First-principles data

Q: What does PET-OMAD-S (machine-learned potential) give for HfV2TaC4 (space group Pmm2)?
A: The lowest optical phonon at the zone centre (negative if imaginary) is 112.0 cm⁻¹.

Task: estimate the HSE result for HgZn3Se4 (space group P-43m).
Answer: lowest optical phonon at the zone centre (negative if imaginary) 41.52 cm⁻¹

Task: estimate the GGA-PBEsol result for monoclinic Pb3Sn3S2Se4 (space group C2) (biaxial ε_∥ = +0.5%, (010) plane).
Answer: lowest optical phonon at the zone centre (negative if imaginary) 21.46 cm⁻¹

Q: What does GGA-PBEsol give for hexagonal PbKSb (space group P63mc)?
A: The lowest optical phonon at the zone centre (negative if imaginary) is 26.77 cm⁻¹.